First-principles data

According to DFT-PBEsol, U2SbN2 (I4/mmm, no. 139) has a formation energy from the elements of -1.19 eV/atom. According to TPSS, BaMgY2O5 (Immm, no. 71) (remark: doubtful: it includes the strain energy of another functional's geometry) has a formation energy from the elements of -3.25 eV/atom. According to SevenNet-l3i5 (machine-learned potential), ordered Hf0.5Ti1.5Pd (P4mm, no. 99) has a formation energy from the elements of -0.49 eV/atom. At the DFT-PBEsol level, Hf6VCN6 (I4/mmm, no. 139) shows a formation energy from the elements of -1.64 eV/atom. According to DFT-PBEsol, NbMo2Pt (Ama2) has a formation energy from the elements of -0.23 eV/atom. According to DFT-PBEsol, Mg2Cd2S3Se (Amm2, no. 38) has a formation energy from the elements of -0.98 eV/atom. At the PET-OMAD-S+D3(BJ) (machine-learned potential) level, Sn2BiSbSe2S3 (Cm) shows a formation energy from the elements of -0.42 eV/atom. According to rev-vdW-DF2, CuAg3Au4O8 (Pm, no. 6) has a formation energy from the elements of -0.18 eV/atom. At the DFT-r2SCAN level, KLiCd3O4 (Cm, no. 8) shows a formation energy from the elements of -1.39 eV/atom. According to r²SCAN+SOC, TaWSi4 (P4/mmm, no. 123) has a formation energy from the elements of -0.34 eV/atom. At the DFT-PBEsol level, ordered Sc2Te1.75Se1.25 (Pm, no. 6) shows a formation energy from the elements of -1.35 eV/atom. According to DFT-HSE06, ZrNbMn4 (P-3m1) (remark: doubtful: it includes the strain energy of another functional's geometry) has a formation energy from the elements of 0.22 eV/atom. At the DFT-PBEsol level, SrMg2Bi2 (C2/m, no. 12) shows a formation energy from the elements of -0.55 eV/atom. According to r²SCAN+D3(BJ), Ta2Te8ICl (P1, no. 1) has a formation energy from the elements of -0.42 eV/atom. According to DFT-r2SCAN, ordered Rb2S0.5Se0.5 (R-3m, no. 166) has a formation energy from the elements of -1.25 eV/atom. According to DFT-r2SCAN, Y3In3Se2S4 (P1) has a formation energy from the elements of -1.59 eV/atom.